Simulation summary

| crystal | system | method | remark | result |
|---|---|---|---|---|
| amorphous gallium zinc oxide with an atomic Ga:Zn ratio of 2:1 | Ga atom (bonded to 4 O at 1.82 to 1.92 Å) (the lower in coupling of 2 such), pristine structure from quench run 7 | r²SCAN with semicore states | such values missed their lab check; a learned potential made the glass | quadrupole coupling C_Q of ⁷¹Ga -16.7 MHz |
| amorphous indium gallium oxide with an atomic In:Ga ratio of 1:2 | Ga atom (bonded to 4 O; 2.49 Å from the defect) at interstitial H (charge -1; as H on metal; nearest metals In at 1.8 Å, Ga at 2.3 Å, Ga at 2.5 Å, In at 3.0 Å and In at 3.1 Å) | LAK on r²SCAN geometries | such values missed their lab check; a learned potential made the glass; usually not the lowest form at this charge | quadrupole coupling C_Q of ⁷¹Ga 19.8 MHz |
| amorphous Ga-Zn oxide (Ga:Zn = 5:1) | Ga atom (neighbours O at 1.80, 1.81 and 1.82 Å; H at 1.66 Å; nearest metal Ga at 3.06 Å; 1.66 Å from the defect) at an O vacancy holding one H (charge +1; as H on metal; the missing O was bonded to 3 Ga and 1 Zn; nearest metals Ga at 1.7 Å, Ga at 2.1 Å, Ga at 2.3 Å, Zn at 2.8 Å and Ga at 3.5 Å) | LAK on r²SCAN geometries | such values missed their lab check; a learned potential made the glass | quadrupole coupling C_Q of ⁷¹Ga 14.9 MHz; field-gradient asymmetry η 0.57 |
| amorphous In-Ga-Zn oxide (In:Ga:Zn = 1:4:1) | Ga atom (bonded to 5 O; 2.56 Å from the defect) at interstitial H (charge -1; as a hydroxyl; nearest metals Ga at 2.4 Å, Ga at 2.6 Å, Zn at 2.7 Å, Ga at 2.8 Å and In at 3.0 Å) | DFT (r2SCAN) | such values missed their lab check; a learned potential made the glass; it may ionize in a larger cell; metals trap two of the electrons, and in HSE06 such forms are almost never as stable as charge +1 | quadrupole coupling C_Q of ⁷¹Ga 14.3 MHz; field-gradient asymmetry η 0.51 |